Calculated properties

At the hybrid DFT (HSE06) level, Zn2Mn2Ba2As2Te3 (I-4m2, No. 119) shows a calculated band gap including spin-orbit coupling of 1.26 eV and a theoretical density of 5.59 g/cm3.

At the hybrid DFT (HSE06) level, GaFe2MnY4O12 (P21/c, No. 14) shows a calculated band gap including spin-orbit coupling of 2.67 eV.

According to hybrid DFT (HSE06), Sr10Mg5WMo4O30 (P-1) has a calculated band gap including spin-orbit coupling of 3.59 eV.

According to hybrid DFT (HSE06), Y9Sb7O24 (Cmm2, No. 35) has a calculated band gap including spin-orbit coupling of 3.54 eV.

According to hybrid DFT (HSE06), Fe3MnY4O12 (P21/c, No. 14) has a calculated band gap including spin-orbit coupling of 2.18 eV.

According to hybrid DFT (HSE06), Pt12BF4PO44S10 (P2, No. 3) has a calculated band gap including spin-orbit coupling of 1.39 eV.

At the DFT (r2SCAN) level, ZnRu16V6Sc2Ge3Sb4 (R-3m, No. 166) shows a calculated band gap including spin-orbit coupling of 0.12 eV.

At the hybrid DFT (HSE06) level, LiCu3Ga4S8 (P-4) shows a calculated band gap including spin-orbit coupling of 2.47 eV.

According to r2SCAN0, YNdCa2Li2F12 (Pc, No. 7) (remark: 4f levels left out) has a calculated band gap including spin-orbit coupling of 11.69 eV.

At the B3LYP level, Ti3AlTbCa3O12 (Pc, No. 7) (remark: 4f levels left out) shows a calculated band gap including spin-orbit coupling of 4.62 eV.

According to DFT (r2SCAN), Mo16V3GaS32 (P-43m, No. 215) has a calculated band gap including spin-orbit coupling of 0.38 eV.

According to HSEsol, TiLi3CsS4 (R3m, No. 160) has a calculated band gap including spin-orbit coupling of 4.00 eV and an energy above the convex hull of competing phases of 46 meV atom⁻¹.

According to hybrid DFT (HSE06), SrO2 (Immm) has a calculated band gap including spin-orbit coupling of 4.25 eV.

At the r2SCANh level, Li6Mg7HfP8 (F-43m) shows a calculated band gap including spin-orbit coupling of 2.39 eV, a theoretical density of 2.47 g/cm3 and an energy above the convex hull of competing phases of 69 meV atom⁻¹.

According to DFT (r2SCAN), Re3Mo13Ti4S32 (R3m, No. 160) has a calculated band gap including spin-orbit coupling of 0.15 eV.

According to hybrid DFT (HSE06), Ti7Co6Cu2Sb8 (Imm2) has a calculated band gap including spin-orbit coupling of 1.03 eV.

According to r2SCAN+U, Fe5Cu2Ag2NaSe10 (I-4, No. 82) has a calculated band gap including spin-orbit coupling of 1.00 eV.

According to hybrid DFT (HSE06), TaFe2Cu2AgCs2Se8 (P2, No. 3) has a calculated band gap including spin-orbit coupling of 1.39 eV.